Computed values

Cu2NiSn (Fm-3m) was studied in AM05, where its electronic density of states near the Fermi level (within about 0.2 eV) equals 0.424 states/eV per atom and its average electron speed at the Fermi level equals 7.528 10⁵ m/s.